Compound	Symmetry	System	Method	d(Cd–Te) of the most stretched bond at tensile strain ε = 0% [angstrom]	d(Cd–Te) of the most stretched bond at tensile strain ε = 1% [angstrom]	d(Cd–Te) of the most stretched bond at tensile strain ε = 2.5% [angstrom]	d(Cd–Te) of the most stretched bond at tensile strain ε = 5% [angstrom]	d(Cd–Te) of the most stretched bond at tensile strain ε = 7.5% [angstrom]	d(Cd–Te) of the most stretched bond at tensile strain ε = 10% [angstrom]
CdTe (cadmium telluride)	No. 216	tensile axis ∥ [211], all other σij = 0	r2SCAN meta-GGA	2.838	2.845	2.854	2.878	2.905	2.938